Calculated properties

At the r2SCAN level, Ge (Fd-3m) (under a constant hydrostatic pressure of 8 GPa, in tension along [111], other stresses relaxed, stress and strain counted from the hydrostatic state) shows a lowest phonon frequency at 17.5% tensile strain (small-supercell wavevectors, translational modes excluded, negative if imaginary) of 1.94 THz.
According to r2SCAN, cubic molybdenum (Mo) (Im3̄m, No. 229) (pure shear stress on the (001) plane in the [100] direction) has a minimum phonon frequency over q-points commensurate with a small supercell at a shear strain of 24.5% (excluding acoustic modes at Γ, imaginary given as negative) of 2.38 THz.
According to r2SCAN, Ga2O3 (C2/m) (β-gallia-type structure, axes b < c < a, β = 104°, in biaxial tension in (100), equal strains in the plane, free along its normal) (remark: past the first instability in r2SCAN) has a minimum phonon frequency over q-points commensurate with a small supercell at a biaxial strain of 8% (excluding acoustic modes at Γ, imaginary given as negative) of 1.03 THz.
According to r2SCAN, Al (Fm-3m) (under a constant hydrostatic tension of 2 GPa, in tension along [111], other stresses relaxed, stress and strain counted from the hydrostatic state) has a lowest phonon frequency at 10% tensile strain (small-supercell wavevectors, translational modes excluded, negative if imaginary) of 2.71 THz and a lowest phonon frequency at 15% tensile strain (small-supercell wavevectors, translational modes excluded, negative if imaginary) of 1.17 THz.
According to r2SCAN, cubic indium monophosphide (InP) (F4̄3m, No. 216) (under [110] uniaxial tensile stress) has a lowest phonon frequency at 20% tensile strain (small-supercell wavevectors, translational modes excluded, negative if imaginary) of 1.48 THz.
At the r2SCAN level, cubic nickel monoaluminide (NiAl) (Pm3̄m, No. 221) (under [111] uniaxial tensile stress) shows a lowest phonon frequency at 10% tensile strain (small-supercell wavevectors, translational modes excluded, negative if imaginary) of 1.48 THz and a lowest phonon frequency at 12.5% tensile strain (small-supercell wavevectors, translational modes excluded, negative if imaginary) of 0.34 THz.
At the r2SCAN level, rhombohedral aluminum(III) oxide (Al₂O₃) (R3̄c, No. 167) (corundum-type, uniaxial strain ⊥ (112̄0), laterally clamped) shows a lowest phonon frequency at 9% tensile strain (small-supercell wavevectors, translational modes excluded, negative if imaginary) of 5.25 THz and a lowest phonon frequency at 12% tensile strain (small-supercell wavevectors, translational modes excluded, negative if imaginary) of 2.84 THz.
According to r2SCAN, cubic carbon (C) (Fd3̄m, No. 227) (tensile axis [111], superimposed isotropic tension held at 2 GPa, remaining stresses relaxed, with the hydrostatically expanded crystal as the stress and strain reference) has a lowest phonon frequency at 12.5% tensile strain (small-supercell wavevectors, translational modes excluded, negative if imaginary) of 13.31 THz.
At the r2SCAN level, trigonal silicon(IV) oxide (SiO₂) (P3₁21, No. 152) (low-quartz structure, shear plane (0001), shear direction [1̄21̄0], all other stresses zero) (remark: the indices depend on the axes' setting, which may be turned 180° about c from the usual one) shows a lowest zone-center optical phonon frequency at 7% shear strain (negative if imaginary) of 3.20 THz and a lowest zone-center optical phonon frequency at 10.5% shear strain (negative if imaginary) of 2.56 THz.
At the r2SCAN level, cubic elemental tantalum (Ta) (Im3̄m, No. 229) (one-dimensional strain normal to (100), laterally clamped) (remark: past the first instability in r2SCAN) shows a lowest phonon frequency at 21% tensile strain (small-supercell wavevectors, translational modes excluded, negative if imaginary) of 0.82 THz, a lowest phonon frequency at 24% tensile strain (small-supercell wavevectors, translational modes excluded, negative if imaginary) of 0.16 THz, a lowest phonon frequency at 27% tensile strain (small-supercell wavevectors, translational modes excluded, negative if imaginary) of -1.07 THz and a lowest phonon frequency at 42% tensile strain (small-supercell wavevectors, translational modes excluded, negative if imaginary) of -1.44 THz.
According to r2SCAN, cubic titanium(III) nitride (TiN) (Fm3̄m, No. 225) ((110)[11̄0] shear with a fixed superimposed hydrostatic pressure of 8 GPa, other stresses relaxed to their hydrostatic values, stress and strain in excess of the hydrostatic preload) (remark: past the first instability in r2SCAN) has a minimum phonon frequency over q-points commensurate with a small supercell at a shear strain of 14% (excluding acoustic modes at Γ, imaginary given as negative) of -1.24 THz and a minimum phonon frequency over q-points commensurate with a small supercell at a shear strain of 17.5% (excluding acoustic modes at Γ, imaginary given as negative) of -6.76 THz.
At the r2SCAN level, Si (Fd-3m) (under a constant hydrostatic pressure of 4 GPa, in tension along [111], other stresses relaxed, stress and strain counted from the hydrostatic state) shows a lowest phonon frequency at 17.5% tensile strain (small-supercell wavevectors, translational modes excluded, negative if imaginary) of 3.98 THz.
At the r2SCAN level, RuAl (Pm-3m) (in uniaxial strain normal to (111), lateral lattice held) (remark: run without spin, though a magnetic state lies lower at the highest stress; past the first instability in r2SCAN) shows a lowest phonon frequency at 18% tensile strain (small-supercell wavevectors, translational modes excluded, negative if imaginary) of -1.41 THz.
At the r2SCAN level, cubic gallium monoarsenide (GaAs) (F4̄3m, No. 216) ([100] tensile test at a constant confining pressure of 8 GPa, other stresses relaxed, stress and strain measured from the hydrostatically compressed state) (remark: past the first instability in r2SCAN) shows a lowest phonon frequency at 27.5% tensile strain (small-supercell wavevectors, translational modes excluded, negative if imaginary) of 0.89 THz.
At the r2SCAN level, cubic columbium (Nb) (Im3̄m, No. 229) (pure shear stress on the (110) plane in the [11̄1] direction) (remark: the structure may change to another form before the highest stress) shows a minimum phonon frequency over q-points commensurate with a small supercell at a shear strain of 21% (excluding acoustic modes at Γ, imaginary given as negative) of 1.08 THz.
According to r2SCAN, Al3Sc (Pm-3m) (L12 structure, in tension along [110], other stresses relaxed) has a lowest phonon frequency at 15% tensile strain (small-supercell wavevectors, translational modes excluded, negative if imaginary) of 0.88 THz.